Computed values

1. lanthanum bismuth antimonide La4BiSb3 [No. 221], Te substitutional on Bi, 1 in 4: PBE ΔE_sub -1.4 eV